DFT results

We ran DFT (PBEsol) on CaAs2 (space group #11) and found that its unit-cell parameter a is 4.344 Å, its b is 3.773 Å, its unit-cell edge length c is 8.178 Å, its ρ is 4.782 g/cm³, its mean nearest-neighbour distance is 2.687 Å and its conventional-cell β is 100.2 degrees.
When V3Zn6Al2Ga (space group #12) (-1.5% biaxial strain parallel to (001)) is calculated with r2SCAN meta-GGA, the unit-cell parameter a is 9.251 Å, the b is 5.245 Å, the unit-cell edge length c is 6.638 Å, the ρ is 6.899 g/cm³, the mean nearest-neighbour distance is 2.619 Å and the shortest Al nearest-neighbour distance is 2.622 Å.
When TiNbRu3Ga (space group Amm2) is calculated with r2SCAN meta-GGA, the unit-cell parameter a is 3.117 Å, the b is 4.313 Å, the unit-cell edge length c is 12.99 Å, the ρ is 9.764 g/cm³, the mean nearest-neighbour distance is 2.636 Å and the shortest Nb nearest-neighbour distance is 2.640 Å.
When AlBNP (space group Pmc21) (+1% biaxial strain in the (001) plane) is calculated with r2SCAN meta-GGA, the unit-cell parameter a is 3.256 Å, the b is 5.770 Å, the unit-cell edge length c is 4.989 Å, the ρ is 2.933 g/cm³, the mean nearest-neighbour distance is 1.785 Å and the shortest P nearest-neighbour distance is 2.040 Å.
We ran r2SCAN meta-GGA on Pd3S2 (space group #155) and found that its unit-cell parameter a is 6.173 Å, its unit-cell edge length c is 7.808 Å, its ρ is 7.413 g/cm³ and its mean nearest-neighbour distance is 2.435 Å.
We ran r2SCAN meta-GGA on cubic HgTe (space group #216) (pressurized to 2 GPa) and found that its unit-cell parameter a is 6.481 Å, its ρ is 8.007 g/cm³, its mean nearest-neighbour distance is 2.806 Å, its shortest Hg nearest-neighbour distance is 2.806 Å, its longest center-to-vertex distance in the Hg coordination polyhedron is 2.806 Å and its volumetric strain is -4.343 %. As measured, HgTe (coloradoite, F-43m) at ambient pressure has a density of 8.0855 g/cm³ (X-ray). As measured, HgTe (zinc-blende, F-43m) at ambient pressure has a = 6.461 Å.
When As2OSeS (space group #1) is calculated with r2SCAN+D3(BJ), the unit-cell parameter a is 4.363 Å, the b is 5.564 Å, the unit-cell edge length c is 9.038 Å, the ρ is 4.263 g/cm³, the mean nearest-neighbour distance is 2.115 Å and the shortest As nearest-neighbour distance is 1.789 Å.
We ran r2SCAN meta-GGA on InGa4As3Sb2 (space group R3m) and found that its unit-cell parameter a is 4.206 Å, its unit-cell edge length c is 51.56 Å, its ρ is 5.434 g/cm³ and its mean nearest-neighbour distance is 2.532 Å.
When ZrVBr6 (space group P-31m) is calculated with r2SCAN+D3(BJ), the unit-cell parameter a is 6.630 Å, the unit-cell edge length c is 6.350 Å, the ρ is 4.271 g/cm³, the mean nearest-neighbour distance is 2.615 Å, the shortest Zr nearest-neighbour distance is 2.637 Å and the longest center-to-vertex distance in the Zr coordination polyhedron is 2.637 Å.
We ran r2SCAN meta-GGA on Fr2MgZnI6 (space group #164) and found that its unit-cell parameter a is 8.327 Å, its unit-cell edge length c is 6.990 Å, its ρ is 5.132 g/cm³ and its mean nearest-neighbour distance is 3.135 Å.
When BaMnGa2Ge (space group P4/mmm) is calculated with r2SCAN meta-GGA, the unit-cell parameter a is 4.737 Å, the unit-cell edge length c is 4.637 Å, the ρ is 6.452 g/cm³, the mean nearest-neighbour distance is 2.538 Å, the shortest Ba nearest-neighbour distance is 3.314 Å and the longest center-to-vertex distance in the Ba coordination polyhedron is 3.350 Å.
We ran r2SCAN meta-GGA on BaLaCuO4 (space group #107) and found that its unit-cell parameter a is 3.910 Å, its unit-cell edge length c is 12.84 Å, its ρ is 6.835 g/cm³ and its mean nearest-neighbour distance is 2.160 Å.